DFT results

r2SCAN on r2SCAN+rVV10 geometries run on pristine AlN (10-10) facet, reacted AlMe2Cl (split into CH3AlCl (on Al and N) and CH3 (on Al)), coverage 1.08 × 10¹⁴ cm⁻² (remark: other products may be lower) finished: adsorbate-induced vacuum level shift relative to the adsorbate-free surface = 0.33 eV
CCSD(T)//ωB97X-D3(BJ) run on the gas-phase ion-pair formation e⁻ + CoO → Co⁺ + O⁻ + e⁻ (remark: not checked against measurements; some of this molecule's thresholds have a large triples correction) finished: thermochemical threshold E_th(0 K) = 10.50 eV
rev-vdW-DF2 run on TiBr₄* → TiBr₃* + Br* on the Si/Ti-terminated C54-TiSi₂(131) surface (lattice parameters a < b < c) (remark: it probably has a faster way to split) finished: d_TS(Ti-Br), breaking bond = 3.66 Å, abs(ν_imag) at the TS, rigid slab = 25 cm^-1, transition-state net Bader charge of the adsorbate = -0.76 e, change in forward activation energy on including zero-point energy = 0.00 eV
RPBE on r2SCAN+rVV10 geometries run on lone Li atom on a substrate-free pristine InSe single layer (remark: not checked against measurements) finished: penetration barrier through the sheet from the landing site = 1.14 eV
DFT-PBEsol run on Sn-substituted perovskite CaTiO₃ (7 Sn on Ti sites per 8 formula units), 1 SQS cell, stress = 0 (remark: not checked against measurements) finished: E − 0.125 E(perovskite CaTiO₃) − 0.875 E(perovskite CaSnO₃) = 22.5 meV per formula unit
PBE0-D3(BJ) run on gaseous SnCl2(thf), thf: tetrahydrofuran finished: molecular dipole = 5.50 D, highest occupied molecular orbital (HOMO) energy = -7.17 eV, calculated frontier orbital energy gap = 5.88 eV, zero-point correction = 318.1 kJ mol⁻¹, S° at T = 298 K = 439 J/(mol K), harmonic wavenumber of the strongest infrared band = 307 cm^-1
r2SCAN with HSE06 band edges run on α-N₄Si₃, C substitutional on N (CN), site 2a, first shell 3 × Si at 1.73 Å on average, in the dopant's best-case growth limit, with C at 0 eV and N at -1.78 eV versus their elemental reference phases (remark: not checked against measurements) finished: ΔE_f(q = +1) with the Fermi energy at the VBM = 0.32 eV, ΔE_f(q = 0) with the Fermi energy at the VBM = 1.61 eV, ΔE_f(q = -1) with the Fermi energy at the VBM = 4.35 eV, defect formation energy at mid-gap = 1.28 eV
transition-state theory on r2SCAN-D4//PBE0-D3(BJ) run on gas-phase reaction ZrCp2Cl2 + H2O → ZrCp2Cl(OH) + HCl (remark: not checked against measurements; the saddle lies below the separated products; the barrier from the reactants' complex may be much higher) finished: log10(k′/s⁻¹), with k′ the pseudo-first-order rate constant at 100 Pa co-reactant and 200 °C = -0.2, log10(k′/s⁻¹), with k′ the pseudo-first-order rate constant at 100 Pa co-reactant and 300 °C = 0.2, log10(k′/s⁻¹), with k′ the pseudo-first-order rate constant at 100 Pa co-reactant and 400 °C = 0.4
HSE06 on r2SCAN+rVV10 geometries run on polar o-phase (Pca21) HfO₂ (101) film with 8 layers of metal ions and vacuum on both sides, polar axis along c, each face with 1 extra O in peroxide form per 36 Å² surface cell (remark: not checked against measurements; includes the effect of the field from its faces' net charge; it may have no barrier to the lower form; only metastable) finished: surface excess energy per unit area relative to the parent crystal and gaseous O₂ at 0 K, averaged over both sides = 1.956 J/m², energy measured from the monoclinic (P21/c) bulk and a reservoir of free O₂ at 0 K = 628.0 meV per cation, adsorption energy per O atom as peroxide, relative to the bare film and O₂ (negative if favorable) = 0.076 eV
LAK on r2SCAN geometries run on InGaZnO₄ in the amorphous phase, O atom (neighbours Zn at 1.89 Å (which has 4 O), Ga at 1.89 Å (5 O), In at 2.20 Å (6 O), In at 2.49 Å (5 O); 3.98 Å from the defect) at an O vacancy holding one H (charge +1; as H on metal; the missing O was bonded to 3 In and 1 Zn; nearest metals Zn at 2.1 Å, In at 2.1 Å, In at 2.6 Å, In at 2.8 Å and Ga at 3.0 Å) (remark: such values missed their lab check; a learned potential made the glass; the structure isn't a minimum in HSE06) finished: ¹⁷O quadrupole coupling C_Q (eQV_zz/h) = -2.73 MHz, asymmetry parameter η of the electric field gradient tensor = 0.65
transition-state theory on optB88-vdW//r2SCAN+rVV10 run on amorphous SiO₂ surface bearing 4.1 OH groups per nm², reaction [C2H3O2]* + MoOF4 → F* + [C2H3O2]MoOF3 at a full inhibitor layer of acetic acid (bound by AcOH + OH* → C2H3O2* + H2O; 3.4 per nm²), less one molecule per cell,, surface cell area 1.45 nm², p = 10 Pa (remark: not checked against measurements; from a constrained structure, not a true saddle; one patch of a glass that a learned potential made; the slab has a lower form; with estimated vibrations) finished: activation energy for reaction out of the adsorbed state from the Arrhenius equation at 400 °C = 0.60 eV, log k (base 10, k in s⁻¹) for the surface reaction from the adsorbed state at 400 °C = 8.8, log10 k_r (reverse reaction, k_r in s⁻¹) at 400 °C = 7.9, base-10 logarithm of the reactive sticking coefficient, 400 °C = -1.7
r2SCAN ΔSCF run on Si-I, Pt at a substitutional site (PtSi), charge 0, atom: Si with 3 Si at 2.33 to 2.34 Å and 1 Pt at 2.35 Å, 2.3 Å from the defect (remark: such values missed their lab check; the ground state's spin is unsure; one k-point can split like atoms by about 0.3 eV; the frozen core may make Si's shifts 10 to 20% too large) finished: Si 2p XPS chemical shift relative to the defect-free host = -0.67 eV, initial-state Si 2p binding-energy shift with respect to the pristine crystal = -0.62 eV, final-state relaxation contribution to the Si 2p BE shift from the perfect-lattice value = -0.05 eV